DFT results

the gas-phase reaction Cd(NEt2)2 → CdH(NEt2) + EtN=CHMe was studied in ωB97M(2)//PBE0-D3(BJ) (remark: not checked against measurements), where its one-step enthalpy of the transition state relative to the reactants at 298 K equals 175.2 kJ mol⁻¹.
the gas-phase reaction SnCl3(NHiPr) → SnHCl3 + HN=CMe2 was studied in r2SCAN-D4//PBE0-D3(BJ) (remark: not checked against measurements), where its one-step enthalpy of the transition state relative to the reactants at 298 K equals 189.3 kJ mol⁻¹.